{"formula": "Ag(100)/BeTe(100) junction, lattice match 2", "xc": "r2SCAN+rVV10", "remark": "this method failed a lab check: work of separation", "ideal work of separation (W_sep) [J m-2]": 1.09}
{"formula": "RbBeNbO4", "sg": "P31c", "case": "(0001) surface", "xc": "r²SCAN", "surface energy σ [J m-2]": 0.45}